Computed values

surface reaction RhCl₃(ads) + Zn(ads) → RhCl₂(ads) + ZnCl(ads) on Rh(111) | rev-vdW-DF2 | Rh-Cl bond length in the transition state (breaking bond): 2.95 Å | d_TS(Cl-Zn), forming bond: 2.92 Å | TS imaginary mode frequency with a frozen slab (absolute value): 70 cm-1 | q_Bader(ads) at the TS: -0.50 e | zero-point energy correction to the forward activation energy: -0.01 eV
AlH(CH₃)₂ + RhCl(CO)₂ → AlH(CH₃)₂Cl + Rh(CO)₂ reaction with all species adsorbed on Al/Rh-terminated RhAl(110) | rev-vdW-DF2 (remark: the barrier may be far too high, as the path may not begin at the reactant's lowest pose) | Rh-Cl bond length in the transition state (breaking bond): 2.60 Å | d_TS(Al-Cl), forming bond: 3.04 Å | TS imaginary mode frequency with a frozen slab (absolute value): 36 cm-1 | q_Bader(ads) at the TS: -0.88 e | zero-point energy correction to the forward activation energy: 0.00 eV